Calculated properties

Ba2SrSi6O12N2 [P-3] by r2SCAN => shear modulus of elasticity 49.8 GPa, modulus of elasticity 124 GPa, Poisson ratio 0.25, mass per unit volume 4.01 g/cm^3, K 78.7 GPa, universal anisotropy index (5G_V/G_R + K_V/K_R − 6) 0.65
6H-BaRuO3 by r2SCAN => shear modulus of elasticity 61.6 GPa, modulus of elasticity 162 GPa, Poisson ratio 0.32, mass per unit volume 7.07 g/cm^3, K 147 GPa, universal anisotropy index (5G_V/G_R + K_V/K_R − 6) 0.25